[HSE06 hybrid DFT] tetragonal Cu3Sn (space group I4/mmm), (100) facet, 7.7 Å thick film (remark: doubtful: it includes the strain energy of another functional's geometry): surface energy γ = 1.0 J/m2
[PET-OMat-S (machine-learned potential)] trigonal Pb5SnS4Se2 (space group P-3m1), (10-10) facet, 10.9 Å thick film: surface energy γ = 0.3 J/m2
[DFT (PBEsol)] orthorhombic BaZnOS (space group Pca21), (100) facet, 15.6 Å thick film: surface energy γ = 0.4 J/m2
[r2SCAN meta-GGA] rhombohedral V2GaC (space group R3m), (11-20) facet, 8.7 Å thick film (remark: doubtful: it includes the strain energy of another functional's geometry): surface energy γ = 2.8 J/m2
[SevenNet-l3i5 (machine-learned potential)] Pd3ZnIn2 (space group P4/mmm), (110) surface, 11.2 Å film: surface energy γ = 0.6 J/m2
[PBEsol+D3] monoclinic Al2PN (space group Cm), (010) facet, 10.4 Å thick film (remark: doubtful: it includes the strain energy of another functional's geometry): surface energy γ = 1.4 J/m2
[PET-OMat-S (machine-learned potential)] monoclinic Hf4NiGe4 (space group C2/m), (110) facet, 10.4 Å thick film: surface energy γ = 1.9 J/m2
[PET-MAD-S 1.6+D3(BJ) (machine-learned potential)] chalcopyrite LiAlTe2, (110) facet, 6.7 Å thick film: surface energy γ = 0.5 J/m2
[HSE06 hybrid DFT] rhombohedral NaGdSe2 (space group R-3m), (11-20) facet, 8.3 Å thick film (remark: doubtful: it includes the strain energy of another functional's geometry): surface energy γ = 0.7 J/m2
[PET-OMat-S (machine-learned potential)] rhombohedral Rh2Pd3 (space group R-3m), (0001) facet, 11.1 Å thick film: surface energy γ = 2.2 J/m2
[SevenNet-l3i5 (machine-learned potential)] tetragonal EuNiGe3 (space group I4mm), (100) facet, 4.3 Å thick film: surface energy γ = 0.7 J/m2
[r2SCAN meta-GGA] trigonal CaMg2AsSb (space group P3m1), (11-20) facet, 13.5 Å thick film: surface energy γ = 0.8 J/m2
[DFT (PBEsol)] CrAl3 (space group P63/mmc), (0001) surface, 4.5 Å film: surface energy γ = 1.3 J/m2
[r2SCAN meta-GGA] Li3AlGa2O6 (space group Cm), (010) surface, 13.8 Å film: surface energy γ = 0.9 J/m2
[DFT (PBEsol)] tetragonal Cu2NiAsS4 (space group I-42m), (100) facet, 13.0 Å thick film: surface energy γ = 0.6 J/m2
[r²SCAN+D3(BJ)] orthorhombic BaLaNO (space group Pca21), (100) facet, 3.7 Å thick film: surface energy γ = 0.7 J/m2